Calculations on MnVFe16Pd6 in Fmmm, #69 with GGA-PBEsol (remark: doubtful) yield a calculated bandgap of 0.00 eV.

With HSE, we obtain for Sc5Ag4Sn in P4/mmm, #123 a calculated bandgap of 0.00 eV.

Calculations on BaSrZnBi2 in Cmc2_1, #36 with HSEsol yield a calculated bandgap of 0.39 eV.

With LDA, we obtain for NiCuZnAl in P4mm, #99 a calculated bandgap of 0.00 eV.

Calculations on FeWO4Cl in P4/nmm, #129 with rVV10 (remark: not the ground state) yield a calculated bandgap of 0.57 eV.

With HSE, we obtain for the (11-20) surface of MgYNi2Si2 in P-3m1 (4.0 Å film) a calculated bandgap of 0.00 eV.

Calculations on a (100) surface slab of LaIrGeN (around 10 Å in thickness, indices relative to the ordered structure's axes) with r²SCAN yield a calculated bandgap of 0.00 eV.

With r2SCAN+SOC, we obtain for a (010) slab of TaNb2W2Mo in Amm2, #38 (9.0 Å thick film) a calculated bandgap of 0.00 eV.

With HISS, we obtain for Zr6GeBi2 in P-62m, #189 a calculated bandgap of 0.00 eV.

Calculations on Cd2Zn4STe5 in Cm, #8 with HSE yield a calculated bandgap of 1.70 eV.

Calculations on LiZrPtGa in F-43m, #216 with HSE yield a calculated bandgap of 1.80 eV.

With HISS, we obtain for ScMoO2 in R-3m, #166 a calculated bandgap of 0.00 eV.

Calculations on LaYCd6 in P4/mmm with GGA-PBEsol yield a calculated bandgap of 0.00 eV.

With DD-RSH-CAM, we obtain for L-LiTa3O8 a calculated bandgap of 6.28 eV.

With HSE, we obtain for a (100) slab of RhCoP in P4/nmm, #129 (8.8 Å thick film) a calculated bandgap of 0.00 eV.

With HSE, we obtain for a (001) slab of LaCoBC in P4/nmm, #129 (7.7 Å thick film) a calculated bandgap of 0.00 eV.

With SCAN+rVV10, we obtain for TaNi3 in R-3m, #166 a calculated bandgap of 0.00 eV.

With HSE, we obtain for a (11-20) slab of AuCuSn2 in R-3, #148 (3.7 Å thick film) a calculated bandgap of 0.00 eV.

With HSE12, we obtain for Au3In4Bi3 in P3m1, #156 a calculated bandgap of 0.00 eV.

With HISS, we obtain for the (100) surface of Fr2MgF4 in I4/mmm (10.5 Å film) a calculated bandgap of 6.59 eV.

With GGA-PBEsol, we obtain for a (110) slab of ScHfCu in I4mm, #107 (6.7 Å thick film) a calculated bandgap of 0.00 eV.

Measurements on Co3B (Pnma) find a band gap of 0 eV (a metal, no gap). Calculations on Co3B in Pnma, #62 with HSE yield a calculated bandgap of 0.00 eV.

Calculations on CoNiCuAl3 in P4mm, #99 with HSE yield a calculated bandgap of 0.00 eV.

With GGA-PBEsol, we obtain for FrGaS2 in C2/c, #15 a calculated bandgap of 2.95 eV.